formula, symmetry, system, method, energy of substitution [eV]
MgCu8In3, P3m1, "point defect Pb_In (next to 12 Cu, 3 In and 1 Mg), site fraction 1/9", DFT (PBEsol), 0.69